DFT results

gold indium antimonide AuInSb in F-43m, cubic, neutral In on the Au site (In_Au), 48-atom cell by HSE06 hybrid DFT -> DOS within ~0.4 eV of EF 0.461 states/eV per atom
intermetallic TaW5Mo in Fmm2, orthorhombic, vanadium at the W position (site 1 of 5), 20% V by HSEsol -> DOS within ~0.4 eV of EF 0.422 states/eV per atom
Ga5NAs4 in Imm2, orthorhombic, neutral As vacancy (V_As) (site 2 of 2), 30-atom cell by r2SCAN meta-GGA -> DOS within ~0.4 eV of EF 0.109 states/eV per atom
intermetallic PdZn3 in C2/m, monoclinic, neutral N in an interstitial position (N_i), 32-atom cell by GAM -> DOS within ~0.4 eV of EF 0.261 states/eV per atom
ruthenium bismuth oxide Ru2BiO6 in P-31m, trigonal, neutral Bi interstitial (Bi_i), 27-atom cell by TPSS -> DOS within ~0.4 eV of EF 0.639 states/eV per atom
cubic perovskite BaMoO3 by optB88-vdW -> DOS within ~0.4 eV of EF 0.432 states/eV per atom
vanadium molybdenum nitride V3Mo5N8 in P2/m, monoclinic, neutral vanadium on the Mo site (site 1 of 4), 32-atom cell by optB88-vdW -> DOS within ~0.4 eV of EF 0.345 states/eV per atom
intermetallic Mg2YPd3 in P4/mmm, tetragonal by vdW-DF3-opt2 -> DOS within ~0.4 eV of EF 0.429 states/eV per atom
intermetallic MgPdGa in Pnma, orthorhombic by DFT (PBEsol) -> DOS within ~0.4 eV of EF 0.309 states/eV per atom
intermetallic Fe3Co3PdNi9 in Pm, monoclinic, Au at the Co position (Au_Co) (next to 1 Co, 2 Fe, 7 Ni and 2 Pd), 1 in 6 by DFT (PBEsol) -> DOS within ~0.4 eV of EF 1.031 states/eV per atom, spin polarisation of the electronic states near the Fermi level -54.82 %, net spin magnetic moment per cell 36.33 Bohr magnetons, maximum site-projected spin moment 2.790 Bohr magnetons
tantalum selenide Ta2Se in P4/nmm, tetragonal, W at the Ta position (W_Ta) (14-fold site), 1 in 16 by rMS-RPBEl -> DOS within ~0.4 eV of EF 0.592 states/eV per atom
FeB-type titanium monoboride, F at the B position (F_B), 1 in 16 by HSE06 hybrid DFT -> DOS within ~0.4 eV of EF 0.348 states/eV per atom
titanium vanadium carbide Ti2VC3 in I4/mmm, tetragonal, N at the C position (N_C) (next to 5 Ti and 1 V), 16.7% N by HSE06 hybrid DFT -> DOS within ~0.4 eV of EF 0.310 states/eV per atom
intermetallic Ti3Ta2Nb2Ru7 in Pm, monoclinic, neutral Ta vacancy (V_Ta) (site 1 of 2), 28-atom cell by TM -> DOS within ~0.4 eV of EF 0.624 states/eV per atom
zirconium tantalum molybdenum sulfide ZrTaMo2S8 in P-6m2, hexagonal, Se at the S position (Se_S) (site 1 of 4), 1 in 32 by r²SCAN+D3(BJ) -> DOS within ~0.4 eV of EF 0.272 states/eV per atom
A15 V3Ir, Co at the Ir position (Co_Ir), 1 in 8 by r²SCAN+SOC -> DOS within ~0.4 eV of EF 0.763 states/eV per atom
scandium hafnium silicide ScHf2Si2 in P4/mbm, tetragonal, Sn at the Si position (Sn_Si), 1 in 12 by DFT (PBEsol) -> DOS within ~0.4 eV of EF 0.795 states/eV per atom
FeCo3Ga2 in P4/mmm by DFT (PBEsol) -> DOS within ~0.4 eV of EF 0.599 states/eV per atom, spin polarisation of the electronic states near the Fermi level -16.48 %, maximum site-projected spin moment 2.763 Bohr magnetons, magnetocrystalline anisotropy energy (positive for an easy axis) 0.035 meV atom⁻¹, magnetocrystalline anisotropy energy density (positive for an easy axis) 0.499 MJ/m³, orbital magnetic moment μL of the most magnetic species 0.050 Bohr magnetons
ordered Sn0.25Ge0.75 in I-42d, tetragonal by vdW-DF-C09 -> DOS within ~0.4 eV of EF 0.051 states/eV per atom
calcium silver silicide Ca2AgSi3 in Fmmm, orthorhombic by r²SCAN+SOC -> DOS within ~0.4 eV of EF 0.191 states/eV per atom
Mg4Au2Sn in R-3m, neutral Sn vacancy, 28-atom cell by HSE06 hybrid DFT -> DOS within ~0.4 eV of EF 0.306 states/eV per atom
VSiC2 in P3m1, Ga substituting for Si (site 2 of 3), 1 in 12 by DFT (PBEsol) -> DOS within ~0.4 eV of EF 0.385 states/eV per atom
intermetallic Pd7Ag6 in R-3m, rhombohedral, neutral Ag vacancy (V_Ag) (8-fold site), 52-atom cell by DFT (PBEsol) -> DOS within ~0.4 eV of EF 0.605 states/eV per atom
omega-phase titanium, As at a substitutional site (As_Ti) (11-fold site), 1 in 36 by DFT-LDA -> DOS within ~0.4 eV of EF 1.262 states/eV per atom